1. monoclinic ZrO2 (space group P21/c), Al on Zr's site next to interstitial H, charge -1, spin 1/2, about C1 symmetry, nucleus: Zr with 7 O at 2.07 to 2.32 Å, 3.32 Å from the atom with the most spin: r2SCAN on HSE06 geometries (remark: not checked against measurements; this charge is never the stable one) ⁹¹Zr quadrupole coupling constant C_Q -24.6 MHz
2. HfZrO4 (space group Pc), Al on Hf's site next to W on Hf's site, polar orthorhombic phase, Hf and Zr in alternate (001) planes, charge -1, spin 1, about C1 symmetry, nucleus: Zr with 7 O at 2.02 to 2.34 Å, 3.41 Å from the atom with the most spin: HSE06 (remark: not checked against measurements) ⁹¹Zr quadrupole coupling constant C_Q -28.8 MHz, nuclear quadrupole coupling asymmetry η 0.61